Calculated properties

| Compound | Symmetry | Case | Functional | Remark | Result |
|---|---|---|---|---|---|
| zirconium oxide | P42/nmc, No. 137 | tetragonal structure, [100] uniaxial tensile stress, remaining stresses relaxed to zero | HSE06 on r²SCAN geometries | past the first instability in r2SCAN; on a coarse k-mesh that may miss the band edges | energy gap Eg at the strain of maximum r2SCAN stress 5.44 eV |
| indium(III) phosphide | F-43m, No. 216 | relaxed [100] tensile loading at a fixed hydrostatic pressure of 4 GPa, with the pressurized crystal as the stress and strain reference | r2SCAN | on a k-mesh that may miss the band edges; past the first instability in r2SCAN | computed band gap at 25% tensile strain 0.00 eV |